Simulation summary

Crystal; Case; Theory; Remark; Result
α-quartz SiO2(0001) with 9.7 geminal silanols per nm²; ordered monolayer of the silanetriol C12H12O3Si (O-H* + R-Si(OH)3 → O-Si(OH)2R* + H2O, R = biphenyl-4-yl), 3.25 molecules per nm², 2 per cell; rev-vdW-DF2; the silanes aren't cross-linked; "average number of bonds between adsorbate and surface, Nb 1 per molecule; avg. bond length, adsorbate Si to substrate O 1.65 Å"
bare Ta(110) substrate; ordered monolayer of the thiol C2H6S (R-SH → RS* + ½ H2, R = ethyl), 3.72 molecules per nm², 2 per cell; rev-vdW-DF2; -; "average number of bonds between adsorbate and surface, Nb 4 per molecule; avg. bond length, adsorbate S to substrate Ta 2.58 Å"
bare Cu(111) substrate; ordered monolayer of the carboxylic acid C7H6O2 (R-COOH → RCOO* + ½ H2, R = phenyl), 4.55 molecules per nm², 2 per cell; rev-vdW-DF2; -; "average number of bonds between adsorbate and surface, Nb 2 per molecule; avg. bond length, adsorbate O to substrate Cu 1.99 Å"
pristine α-Al₂O₃(0001); ordered monolayer of the carboxylic acid C13H10O2 (R-COOH → RCOO* + H*, R = biphenyl-4-yl, H* on a surface anion), 3.41 molecules per nm², 2 per cell; rev-vdW-DF2; -; "average number of bonds between adsorbate and surface, Nb 1.5 per molecule; avg. bond length, adsorbate O to substrate Al 1.84 Å"